Simulation summary

[RPBE on r2SCAN geometries] tetragonal Ru₂Al₃ (I4/mmm), solute Pt atoms, rich limits set by the pure elements or spontaneous vacancies, ignoring other compounds (remark: the same calculation in r2SCAN missed its lab check; this route is in doubt): equilibrium activation energy Q for diffusion via Ru vacancies in the Ru-rich limit, measured from its lowest-energy site = 5.28 eV, Q (V_Al mechanism, equilibrium, Ru-rich, from the most stable site) = 3.47 eV, Q (V_Ru mechanism, equilibrium, Al-rich, from the most stable site) = 3.60 eV, equilibrium activation energy Q for diffusion via Al vacancies in the Al-rich limit, measured from its lowest-energy site = 7.40 eV
[rev-vdW-DF2] a-HfO₂ (6.7 OH/nm²), band of the bend of OH bonded to two Hf (the 3rd highest in wavenumber of 5 such; one mode per cell) at the reacting site before the step O-H* + MoO2Cl2 → O-MoO2Cl* + HCl, 1.2 nm² cell (remark: not checked against measurements; one small patch, and a learned potential made the glass): integrated IR absorption intensity per cell, polarised along the surface normal = 6.8 km/mol
[PBEsol on r2SCAN geometries] cubic hafnium carbide (HfC) (Fm3̄m), manganese substituting for carbon, rich limits set by the pure elements or spontaneous vacancies, ignoring other compounds (remark: not checked against measurements): solution energy of Mn under Hf-rich conditions, relative to bulk Mn = 5.23 eV, solution energy of Mn under C-rich conditions, relative to bulk Mn = 6.45 eV
[r2SCAN+rVV10] single Zn adatom on α-quartz SiO2(0001) with 9.7 geminal silanols per nm² (remark: this method missed its lab check on metal adatoms; the adatom is only metastable, as it can react with the surface): E_ad, free-atom reference (negative for exothermic adsorption) = -0.147 eV
[r²SCAN] a-Ga-Zn-O (cation ratio Ga:Zn = 1:1), metal atom (of those within 4 Å) whose 1s level changes most at interstitial H (charge +1) (remark: such values missed their lab check; a learned potential made the glass; some sites include a lasting rearrangement of the glass): absolute ⁷¹Ga C_Q (highest of 18 sites where that metal is Ga) = 28.0 MHz, std. dev. (1σ) of abs(C_Q) for ⁷¹Ga over 18 sites where the atom is Ga = 6.9 MHz, mean magnitude of the ⁷¹Ga quadrupole coupling constant C_Q over the 14 sites bonded to 4 O = 15.0 MHz, mean magnitude of the ⁷¹Ga quadrupole coupling constant C_Q over the 4 sites bonded to 5 O = 19.7 MHz
[RPBE//rev-vdW-DF2] cleavage of SiHI₂* into SiI₂* and H* on CsCl-structured RuSi(110) with Ru/Si termination and 10.3 preadsorbed Si per nm², 0.97 nm² cell (remark: not checked against measurements): Δ_rE for separately adsorbed species = -0.69 eV
[rev-vdW-DF2] Al(N(CH3)2)(iPr-amd) adsorbed on Al-terminated Ni2Al3(10-11), iPr-amd: N,N'-diisopropylacetamidinate: d_min(Al_ads-Al_surf) = 2.52 Å, d_min(C–Al), adsorbate C to surface Al = 2.07 Å, d_min(N–Al), adsorbate N to surface Al = 2.03 Å, r(Al–C) within the adsorbate = 2.52 Å, longest C–C bond in the adsorbed species = 1.53 Å, longest Al-N bond length in the adsorbate = 1.98 Å
[LAK with a full core hole on r2SCAN geometries] amorphous Ga-Zn oxide (Ga:Zn = 1:2), O atom (of a hydroxyl; neighbours Zn at 1.96 Å (which has 4 O), Zn at 2.02 Å (4 O), Zn at 2.27 Å (4 O); H at 0.990 Å; 0.99 Å from the defect) at interstitial H (charge +1; as a hydroxyl; nearest metals Zn at 2.3 Å, Zn at 2.5 Å, Ga at 2.6 Å, Zn at 2.8 Å and Ga at 2.9 Å), 1 eV broadening, energy scale calibrated to ZnO's measured peak (remark: such values missed their lab check; a learned potential made the glass; includes a lasting rearrangement of the glass): rising-edge energy at 0.25 Mb in the O K-edge absorption spectrum = 533.53 eV, centre of gravity of the oxygen K-edge X-ray absorption spectrum over 528–548 eV = 539.41 eV, 1st peak energy in O K-XANES (of 2 peaks) = 536.4 eV, O K-edge absorption peak energy (2nd of 2 peaks) = 539.3 eV
[r²SCAN] hexagonal vanadium aluminum carbide (V₂AlC) (P6₃/mmc), MAX-phase structure, in shear on (0001) along [1-100], other stresses relaxed: shear-induced dilatation at 1.4% shear strain = 0.0 %, shear-induced dilatation at 3.5% shear strain = 0.1 %, shear-induced dilatation at 7% shear strain = 0.4 %, shear-induced dilatation at 8.8% shear strain = 0.6 %, shear-induced dilatation at 10.5% shear strain = 0.9 %, shear-induced dilatation at 12.2% shear strain = 1.2 %
[HISS] bixbyite In2O3 (Ia-3), Sn on In's site next to a vacancy of O, on the In site with 6 O neighbours at a mean 2.19 Å, net spin 0 μB at charge +3 and 1 μB at charge +2 (remark: one charge is never the lowest (negative U); the pair isn't bound at some charges; from an extrapolated curve; such barriers missed their lab check, and real ones can be far lower): height of the crossing point above the initial-state minimum in the configuration coordinate diagram, electron capture at q = +3 = 0.00 eV, activation barrier for capture of an electron at charge +3, Marcus model = 0.00 eV
[r²SCAN] B_Nb substitutional defect in amorphous Ni₆₀Nb₄₀, mean over sites (remark: not checked against measurements; a learned potential made the glass; only 2 sites gave a value): ΔE_sub, reference: bulk B, bulk Nb = 1.16 eV
[HSE06] β-gallium oxide, defect pair of iron substituting for gallium and germanium substituting for gallium, charge +1, spin 5/2, on the Ga site with 4 O at a mean 1.84 Å and the Ga site with 6 O at a mean 2.00 Å, about C1 symmetry, nucleus: O with 2 Ga at 1.84 Å and 1 Fe at 1.96 Å, 1.96 Å from the atom with the most spin: principal component of A(¹⁷O) with the smallest absolute value = -12.3 MHz, ¹⁷O A-tensor eigenvalue of intermediate magnitude = -15.0 MHz, oxygen-17 hyperfine interaction tensor eigenvalue farthest from zero = -19.6 MHz, core-polarization contribution to the ¹⁷O isotropic hyperfine coupling constant = 2.69 MHz
[ωB97M-V//r2SCAN+rVV10] fluorinated monoclinic HfO2(-111), with 18.3 F per nm², reaction Hf* + 4 F* + C2H6(g) → Hf vacancy + HfF3(C2H5)(g) + HF(g) at a top Hf atom (originally bonded to 6 F; already out on the surface, 6.3 Å from its lattice site), in a rebuilt form of the surface, 1.31 nm² cell (remark: r2SCAN+rVV10 missed its lab check on which materials etch; the surface has many rebuilt forms, and lower ones may exist; the surface is metastable, as it has a lower form): ΔE_overall per atom removed = 4.89 eV
[r2SCAN+rVV10] β-Si₃N₄(0001) functionalized with 6.0 NH₂ and 6.0 NH per square nanometer, reaction N-H* + Mg(EtCp)2 → N-Mg(EtCp)* + EtCpH (first ligand exchange), 1.50 nm² cell (remark: this method missed its lab check on barriers; includes a rearrangement after desorption): effective activation barrier E_eff (maximum height of any state above any preceding state, desorption included) = 1.25 eV
[RPBE//rev-vdW-DF2] MoO₂(acac)2 adsorbed on Mo(110) precovered with 9.1 O per nm², 1.75 nm² cell, acac: acetylacetonate (remark: the same calculation in rev-vdW-DF2 missed its lab check on clean surfaces; an adsorbed state may be short-lived): adsorption energy relative to that on the clean surface (positive = destabilized) = 1.42 eV
[ωB97M-V/SMD//B3LYP-D4] H₃PO₄-assisted hydrolysis of the Si-O bond of Si(OH)₃-OH in aqueous solution, 3 further explicit waters, etchant at 1 mol/L, a second alternative to the lowest path found, associative path (remark: this method missed its lab check): Gibbs energy of activation at 25 °C taken as the largest increase from the reactants or any preceding minimum = 78.7 kJ mol⁻¹
[optB88-vdW on rev-vdW-DF2 geometries] bare NiAl(110), ordered monolayer of the carboxylic acid C7H6O2 (R-COOH → RCOO* + ½ H2, R = phenyl), 4.33 molecules per nm², 2 per cell (remark: this kind of calculation missed its lab check; such changes were mostly too negative; noisy by about 0.05 eV): ΔWF upon coating = -1.92 eV
[r2SCAN+rVV10] otherwise H-covered Ge(001)-2×1, reaction SiHCl3(g) → SiHCl2* + Cl* (dissociative adsorption; SiHCl2 goes to the Ge atom and Cl to the Ga atom) at the two atoms of one dimer (bare Ge and bare Ga), 2.56 nm² cell: d(Si–Ge) at the TS (bond formed) = 2.68 Å, d(Cl–Ga) at the TS (bond formed) = 2.45 Å, transition-state interatomic distance of the Si–Cl bond broken in the reaction = 2.26 Å, lower-bound estimate of the transition structure's imaginary frequency = 72 cm⁻¹
[r²SCAN] a-In-Zn-O (cation ratio In:Zn = 1:3), O atom (bonded to 3 Zn; to 4 Zn without the defect; 1.91 Å from the defect) at interstitial H (charge +1; as a hydroxyl; nearest metals Zn at 2.4 Å, Zn at 2.4 Å, Zn at 2.6 Å, In at 2.6 Å and In at 2.9 Å) (remark: not checked against measurements; a learned potential made the glass; without the cell's charged background, about 0.2 eV higher per unit of positive charge; with the core hole its sign may differ): O 1s binding energy shift in the initial-state approximation, relative to the O mean in the pristine film = -0.11 eV, ΔE_B(O 1s, initial state) with respect to the same site in the defect-free cell = 0.09 eV
[r2SCAN+rVV10 on rev-vdW-DF2 geometries] bare α-Al2O3(0001), ordered monolayer of the carboxylic acid C7H5F9O2 (R-COOH → RCOO* + H*, R = 1H,1H,2H,2H-perfluorohexyl, H* on a surface anion) (remark: not checked against measurements; a small difference, which magnifies errors; at one density or more, includes a rearrangement of the surface): energy change per molecule added on taking the packing density from 2.56 to 3.41 per nm² (negative if energy is released) = -3.1 eV
[r2SCAN+rVV10] bare TiN (100) substrate, Ti atom (in C9H21O3Ti; bonded to 3 O, and to N of the surface) of the adsorbed product of the step Ti(OiPr)4 → Ti(OiPr)3* + OiPr*, coverage 0.86 per nm² (remark: not fully relaxed in its magnetic state; the product may have lower forms): minimum Ti–O bond length = 1.90 Å, maximum bond distance r_max(Ti–O) = 1.96 Å, r(Ti_ads–N_surf) = 1.95 Å, height above the topmost non-hydrogen atom of the adsorbate-free surface = 1.9 Å
[r2SCAN with semicore states] a-Ga-Zn-O (cation ratio Ga:Zn = 2:1), Zn atom (bonded to 4 O at 1.94 to 2.03 Å), defect-free, quenched sample 5 (remark: such values missed their lab check; a learned potential made the glass): ⁶⁷Zn NQCC (C_Q) = 11.5 MHz
[PBEsol] AlN(101̄0) slab with a single H adsorbed on every top-layer N and a single NH₂ on every top-layer Al, band of the Al-N stretch of NH2 bonded to Al (mixed with the rock of NH2 bonded to Al; motion of the slab's own bonds; 5 modes per cell) at the reacting site after the step N-H* + MoO2Cl2 → N-MoO2Cl* + HCl, 0.9 nm² cell (remark: not checked against measurements; the product may have lower forms; rough, from few k-points): I_IR per cell (in-plane, x + y) = 170 km/mol
[r²SCAN] amorphous In-Ga-Zn-O (In:Ga:Zn = 10:1:1), Ga atom (bonded to 4 O and 1 H; to 4 O without the defect; 1.97 Å from the defect) at interstitial H (charge -1; as H on metal; nearest metals Zn at 1.9 Å, Ga at 2.0 Å, In at 2.1 Å, In at 3.1 Å and In at 3.1 Å) (remark: such values missed their lab check; a learned potential made the glass; usually not the lowest form at this charge): quadrupole interaction constant C_Q of the ⁷¹Ga nucleus = -9.6 MHz, quadrupolar asymmetry parameter η_Q = 0.31
[r2SCAN+rVV10] AlN with dual cation substitution by Zn (16.7%) and Si (16.7%) in the layered-hexagonal (h-BN-type) phase, layers held planar, clamped to the wurtzite phase's (0001) plane at -3% biaxial strain, one quasi-random Al32Zn8Si8N48 cell: average Bader charge of Al = 2.51 e, average Bader charge of Zn = 1.10 e, average Bader charge of Si = 3.15 e, average Bader charge of N = -2.38 e
[optB88-vdW//rev-vdW-DF2] HCl(ads) + O(ads) → OH(ads) + Cl(ads) on Si/Ti-terminated Ti₅Si₃(0001) (remark: not checked against measurements; the program warned about an electronic state; an adsorbed atom has sunk below the surface): Δ_rE for separately adsorbed species = -1.15 eV
[r²SCAN] amorphous InGaZnO4, O atom (bonded to 1 In and 3 Zn; 3.47 Å from the defect) at an O vacancy holding one H (charge -1; as H on metal; the missing O was bonded to 2 Ga and 1 Zn; nearest metals Ga at 1.4 Å, Zn at 1.9 Å, Ga at 2.3 Å, Ga at 3.0 Å and Zn at 3.4 Å) (remark: not checked against measurements; a learned potential made the glass; it may ionize in a larger cell; metals trap two of the electrons, and in HSE06 such forms are almost never as stable as charge +1; without the cell's charged background, about 0.2 eV higher per unit of positive charge; with the core hole its sign may differ): O 1s binding energy shift in the initial-state approximation, relative to the O mean in the pristine film = 0.04 eV, ΔE_B(O 1s, initial state) with respect to the same site in the defect-free cell = -0.29 eV
[r²SCAN] wurtzite gallium nitride, defect pair of boron substituting for gallium and interstitial beryllium, charge 0, C1 but nearly Cs symmetry, local vibrational mode: the 2nd highest of 13: harmonic wavenumber = 974 cm⁻¹, harmonic LVM frequency for ¹⁰B instead of ¹¹B at the defect B site = 1005 cm⁻¹
[HISS + transition-state theory with a kT/h prefactor] SiO2 on Si0.5Ge0.5(001) strained to Si, Si dangling bond (backed by two Si and one Ge, a centre of the Pb family) near the interface, 0.9 Å into the Si0.5Ge0.5 from interface 1, total charge -1, reaction: Si-H + H in a bond of the channel → bare Si + H2 (remark: one path at one site in one model; the bonds that change differ from those named; the same calculation in HSE06 missed its lab check): decadic logarithm of the forward rate constant in 1/s, corrected for zero-point energy, at 125 °C = 0.2, decadic logarithm of the forward rate constant in 1/s, corrected for zero-point energy, at 400 °C = 5.6
[r2SCAN-D4/SMD//B3LYP-D4] aqueous Si-N bond scission in Si(NH₂)(OH)₂-N(SiH₃)₂ (a cluster representing silicon nitride) by H₃PO₄ in the presence of H₃O⁺, 3 further explicit waters, etchant at 1 mol/L, its parts already together, associative path (remark: this method missed its lab check): free energy of the pre-reaction complex with respect to the isolated reactants at 25 °C = -18.1 kJ mol⁻¹, free energy of the Si–O bond-forming transition state TS1 relative to the isolated reactants at 25 °C = -1.9 kJ mol⁻¹, relative free energy ΔG of the adduct IM1 at 25 °C (separated reactants taken as zero) = -26.1 kJ mol⁻¹, Gibbs free energy of TS2 (2 H transfers) relative to the separated reactants at 25 °C = 6.6 kJ mol⁻¹, Gibbs energy ΔG of the 2nd intermediate (addition complex) relative to the infinitely separated reactants at 25 °C = -21.7 kJ mol⁻¹, Gibbs energy ΔG of the Si–N bond-breaking transition state TS3 at 25 °C referenced to infinitely separated reactants = -14.5 kJ mol⁻¹
[PBEsol at r2SCAN's lattice] diamond cubic Si (Fd-3m), S on Si's site next to interstitial C, charge +1, Cs symmetry, local vibrational mode: the 2nd highest of 2: harmonic wavenumber for a supercell of 64 lattice sites with single-k-point sampling = 779 cm⁻¹
[r²SCAN] Si vacancy holding 2 added H near the interface of SiO₂ on Si₀.₇₅Ge₀.₂₅(001) with the in-plane lattice of Si, 0.9 Å into the Si0.75Ge0.25 from interface 1 (remark: one site in one model; shallow levels aren't counted; includes a wider rearrangement of the stack): charge state stable throughout the band gap of Si₀.₇₅Ge₀.₂₅ = 0.00 e